Computed values

Calculations on the gas-phase reaction In(vinyl)Cl2 → InHCl2 + C2H2 with PBE0-D3(BJ) (remark: not checked against measurements) yield a reaction enthalpy ΔH_r at T = 298 K of 181.7 kJ/mol and a ΔrS(298 K, 1 bar) of 137 J/(mol K).
With PBE0-D3(BJ)//ωB97X-D3(BJ), we obtain for the gas-phase ligand exchange HfI4 + BH3 → HfHI3 + BH2I (remark: not checked against measurements) an enthalpy change of the reaction at 298 K of 114.7 kJ/mol.
With PBE0-D3(BJ), we obtain for the gas-phase reaction SiMe2(NMe2)2 + H2O → SiMe2(NMe2)(OH) + HNMe2 (remark: not checked against measurements) a reaction enthalpy ΔH_r at T = 298 K of -39.4 kJ/mol and a ΔrS(298 K, 1 bar) of 30 J/(mol K).
With CCSD(T)//PBE0-D3(BJ), we obtain for the gas-phase reaction ZnMe(NEt2) → ZnHMe + EtN=CHMe (remark: not checked against measurements) a reaction enthalpy ΔH_r at T = 298 K of 104.8 kJ/mol.
Calculations on the gas-phase reaction Al(N(CH3)2)2(dmap) → Al(CH3N(CH2)CH2CH(CH3)O)(N(CH3)2) + HN(CH3)2 (dmap: 1-dimethylamino-2-propoxide) with CCSD(T)//PBE0-D3(BJ) (remark: not checked against measurements) yield a reaction enthalpy Δ_rH at T = 298 K of 193.2 kJ/mol.
Calculations on the gas-phase abstraction TiCpCl3 + SiH3 → TiCpCl2 + SiH3Cl with PW6B95-D3(BJ)//ωB97X-D3(BJ) (remark: the same calculation in ωB97M-V missed its lab check on transition metals' reaction enthalpies) yield an enthalpy change of the reaction at 298 K of -113.9 kJ/mol.
Calculations on the gas-phase abstraction MoO2(acac)2 + H → MoO2(CH3C(O)CHC(CH2)O)(acac) + H2 (acac: acetylacetonate) with PW6B95-D3(BJ)//ωB97X-D3(BJ) (remark: the same calculation in ωB97M-V missed its lab check on transition metals' reaction enthalpies) yield an enthalpy change of the reaction at 298 K of -49.6 kJ/mol.
With PW6B95-D3(BJ)//ωB97X-D3(BJ), we obtain for the gas-phase reaction HF + Si(NH2)3 → H + SiF(NH2)3 (second reactant: a molecular model of a K centre, which is a threefold Si with an unpaired electron; surface modeled: silicon nitride) (remark: not checked against measurements) an enthalpy change of the reaction at 298 K of -117.9 kJ/mol.